{"formula": "O5Sr2Y2", "sg": "No. 123", "xc": "MS2", "remark": "doubtful", "hole mass (harmonic mean over directions) [m_e]": 1.288}